With PBEsol, we obtain for Cu self-diffusion in bulk fcc Cu (remark: the same calculation in r2SCAN missed its lab check) a migration barrier of the Cu vacancy of 0.81 eV and a migration barrier of the Cu self-interstitial of 0.14 eV. Calculations on gaseous CrO2 (name: chromium dioxide) with ωB97M-V//ωB97X-D3(BJ) yield a weight of Cr-centered 4s orbitals in the relaxed anion's excess-electron orbital of 42 %, a weight of Cr-centered 3d orbitals in the relaxed anion's excess-electron orbital of 32 %, a weight of O-centered 2p orbitals in the relaxed anion's excess-electron orbital of 16 %, a contribution from outside the free atoms' occupied shells to the extra electron's orbital in the optimised anion of 10 % and an RMS radius of the excess-electron orbital in the relaxed anion of 1.6 Å. Calculations on an isolated pair of neutral Nb and Cd atoms (lowest electronic state found, the interaction energy over the bare nuclei's repulsion) with scalar-relativistic r²SCAN (remark: not checked against measurements) yield a screening function χ at an internuclear separation of 1.3 Å of 0.00286, a screening function χ at an internuclear separation of 1.4 Å of 0.00208, a screening function χ at an internuclear separation of 1.5 Å of 0.00151, a screening function χ at an internuclear separation of 1.6 Å of 0.00109, a screening function χ at an internuclear separation of 1.8 Å of 0.000559 and a screening function χ at an internuclear separation of 2 Å of 0.000265. With rev-vdW-DF2//r²SCAN+rVV10, we obtain for the reaction MoF6 → MoF5* + F* at a full inhibitor layer of bis(dimethylamino)dimethylsilane (bound by SiMe2(NMe2)2 + H* → SiC4H12N* + C2H7N; 2.1 per nm²) on a-SiO2 with an OH site density of 4.1 sites/nm² (slab cell with a surface area of 1.45 nm²) (remark: not checked against measurements; a product has no bond to the surface, and might desorb; one patch of a glass that a learned potential made; the slab has a lower form) a ΔE_r for forming the adsorbed products from the non-interacting reactants of -0.65 eV. With r²SCAN ΔSCF on r²SCAN+rVV10 geometries, we obtain for a Br atom (bonded to Hf of the surface; accepting an H bond from N, accepting 2 H bonds from O) of reacted HBr (split into Br (on Hf) and H (on O)) on aminated monoclinic HfO2(001) (bridging NH2: 3.8 nm⁻², bridging OH: 3.8 nm⁻²) (adsorption density 0.95 nm⁻²) (remark: its lab check passed, but had no case like this; the surface is metastable, as it has a lower form; other products may be lower) a Br 3d5/2 core-level binding energy (CLBE, from the surface's pre-adsorption vacuum level, aligned to one measured peak) of 72.84 eV. Calculations on one impact of a neutral 15 eV He atom on clean W(100) (incident along the normal, on a line that passes 1.27 Å from W at the top and 1.01 Å from W 1.5 Å below the top, slab at 0 K, at the moment of the greatest force on the projectile) with r²SCAN+rVV10 on r²SCAN geometries (remark: not checked against measurements; one trajectory, not a mean) yield a potential energy with respect to the substrate at rest and the projectile at infinite separation of 13.38 eV. Calculations on Hf_Si in 4H-silicon carbide (space group P6_3mc) (most favourable atomic arrangement for each defect charge) with DD-r²SCAN (remark: not checked against measurements) yield a minimum principal component of the elastic dipole tensor for q = 0 (positive = expansive) of 10.9 eV, a middle principal value of the elastic dipole tensor P_ij at q = 0 (positive = expands the crystal) of 16.8 eV and a P_1 in the 0 charge state (elastic dipole principal values ordered P_1 ≥ P_2 ≥ P_3, positive for dilatation of the crystal) of 16.8 eV. With PBEsol, we obtain for the 180° domain wall on (010) in polar orthorhombic (Pca21) ZrO2 (0% a-axis and -3% b-axis strain transverse to the polar axis, tetragonal pattern maintained, polar layers in registry) (remark: not checked against measurements) a σ_DW of 394.7 mJ/m², a coherent domain-wall motion barrier per step, with O kept in its cation tetrahedron of 22.4 mJ/m² and a ΔP across the domain wall with O confined to its cation tetrahedron of 121.6 μC cm⁻². With scalar-relativistic MP2, we obtain for an isolated system of one neutral antimony atom and one neutral xenon atom (lowest-energy electronic solution found, vs. two non-interacting atoms) (remark: not checked against measurements) an interatomic potential energy U(r) at r = 1.4 Å of 71.94 eV, an interatomic potential energy U(r) at r = 1.5 Å of 51.10 eV, an interatomic potential energy U(r) at r = 1.6 Å of 36.39 eV, an interatomic potential energy U(r) at r = 1.8 Å of 18.48 eV, an interatomic potential energy U(r) at r = 2 Å of 9.490 eV and an interatomic potential energy U(r) at r = 2.2 Å of 5.081 eV. Calculations on an F atom (bonded to C; one of 7 alike) of intact adsorbed octafluorocyclobutane on bare (0001) surface of α-Al2O3 (adsorption density 0.73 nm⁻²) with r²SCAN ΔSCF on r²SCAN+rVV10 geometries (remark: its lab check passed, but had no case like this; less sure, as electrons probably drifted into a level that the hole pulls down) yield a F 1s core-level binding energy (CLBE, from the surface's pre-adsorption vacuum level, aligned to one measured peak) of 694.67 eV. With LAK on r²SCAN geometries, we obtain for an O atom (bonded to 3 In and 1 Zn; 2.78 Å from the defect) at interstitial H (charge +1; as a hydroxyl; nearest metals In at 2.5 Å, Zn at 2.5 Å, Zn at 2.7 Å, Zn at 2.7 Å and In at 2.7 Å) in amorphous InGaZnO4 generated with a cooling rate of 270 K/ps (remark: such values missed their lab check; a learned potential made the glass) a ¹⁷O QCC (C_Q) of 2.51 MHz. With rev-vdW-DF2 with HSE06 band edges, we obtain for I_Te in rhombohedral antimony telluride (6c site, 3 antimony neighbours, average distance 3.00 Å, chemical potentials fixed at the pure-element values) (remark: an unsure finite-size correction; not checked against measurements) a formation energy with the Fermi level at midgap of 0.10 eV and an energetically most favorable charge state, Fermi level halfway between VBM and CBM of 1 e. With PBEsol, we obtain for interfacial Mg in the Mo(110)/SiO2(0001) coincidence interface (crystalline SiO2, α-quartz structure, O-terminated) (interfacial solute density of one atom per 1.19 nm², 17:6 surface cells in coincidence at 4.7°, SiO2 side strained by -0.9% and -4.3%) (remark: not checked against measurements; an idealized interface, with no sites tried inside the SiO2; the partner has distorted) a segregation energy at the preferred site with respect to the substitutional position in bulk Mo (negative = exothermic) of -2.02 eV. With detailed balance with unit sticking on RPBE//rev-vdW-DF2, we obtain for Si-terminated IrSi(011) slab (axes b < a < c) carrying adsorbed CH3CHNCH3 (remark: the same calculation in rev-vdW-DF2 missed its lab check on binding energies) a desorption rate constant at 200 °C, log10(k/s⁻¹) of 10.5, a desorption rate constant at 300 °C, log10(k/s⁻¹) of 11.6 and a desorption rate constant at 400 °C, log10(k/s⁻¹) of 12.4. Calculations on free-standing 2H-WSe2 monolayer with an adsorbed Mg atom with r²SCAN+rVV10 + spin-orbit coupling (remark: such values missed their lab check) yield a charge-state transition level (+/0) referenced to the VBM of 0.49 eV, a charge-state transition level (+/0) under the CBM of 0.92 eV and a vacuum-aligned ε(+1/0) of -4.60 eV. Calculations on gaseous GaH (name: gallium monohydride) with B2GP-PLYP-D3(BJ)//ωB97X-D3(BJ) (remark: not checked against measurements) yield an adiabatic ionization potential of 8.36 eV and an E(neutral) − E(anion) with both at the neutral equilibrium geometry of 0.05 eV.